First-principles data

ordered Ta0.5Nb0.5OS (Cm), +2.4% isotropic strain within the (100) plane by r2SCAN+rVV10 → density of states within about 0.2 eV of the Fermi level 0.391 states/eV per atom
HgSnSTe (R3m) by WC → density of states within about 0.2 eV of the Fermi level 0.413 states/eV per atom, mean Fermi velocity 6.511 10⁵ m/s
TiYAl2O6 (P4/mmm), under 20 GPa by DFT-PBEsol → density of states within about 0.2 eV of the Fermi level 0.259 states/eV per atom, spin polarisation near the Fermi level 98.21 %, largest spin moment on one atom 0.952 μB
PbSnPCl (R3m) by DFT-PBEsol → density of states within about 0.2 eV of the Fermi level 0.074 states/eV per atom, shear modulus (Hill average) 21.15 GPa, Young's modulus (Hill average) 54.49 GPa, elastic constant C11 76.33 GPa, elastic constant C12 26.39 GPa, elastic constant C13 31.93 GPa
delta-tungsten mononitride (P-6m2) by PW91 → density of states within about 0.2 eV of the Fermi level 0.518 states/eV per atom, mean Fermi velocity 6.973 10⁵ m/s
NbMoS3Se (P3m1), +2.4% isotropic strain within the (10-10) plane by r2SCAN+rVV10 → density of states within about 0.2 eV of the Fermi level 0.455 states/eV per atom
body-centered cubic niobium by optB86b-vdW → density of states within about 0.2 eV of the Fermi level 1.540 states/eV per atom, mean Fermi velocity 5.533 10⁵ m/s
CdCuAl2 (P-3m1) by TPSS → density of states within about 0.2 eV of the Fermi level 0.333 states/eV per atom, mean Fermi velocity 10.19 10⁵ m/s
Ti2TaCu3 (P3m1) by DFT-PBE → density of states within about 0.2 eV of the Fermi level 1.014 states/eV per atom
MnVAsPb (P3m1) by DFT-PBEsol → density of states within about 0.2 eV of the Fermi level 0.742 states/eV per atom, mean Fermi velocity 1.841 10⁵ m/s, spin polarisation near the Fermi level -38.00 %, largest spin moment on one atom 2.733 μB
FeCoNi (P3m1) by DFT-PBEsol (remark: doubtful) → density of states within about 0.2 eV of the Fermi level 1.276 states/eV per atom
ordered Ga0.5In0.5BN2 (P3m1) by DFT-PBE → density of states within about 0.2 eV of the Fermi level 0.553 states/eV per atom
NiCu2Ti (F-43m), on the lattice of AgCu2Ti by DFT-PBEsol → density of states within about 0.2 eV of the Fermi level 0.990 states/eV per atom, mean Fermi velocity 3.055 10⁵ m/s, largest spin moment on one atom 0.000 μB
hafnium ditelluride (HfTe2) (P-3m1) by DFT (LDA) → density of states within about 0.2 eV of the Fermi level 0.302 states/eV per atom
NiAs-type molybdenum mononitride (P63/mmc) by DFT (LDA) → density of states within about 0.2 eV of the Fermi level 0.458 states/eV per atom, mean Fermi velocity 7.190 10⁵ m/s
Hf2Ti2C3N (R3m), under 3 GPa by TPSS → density of states within about 0.2 eV of the Fermi level 0.180 states/eV per atom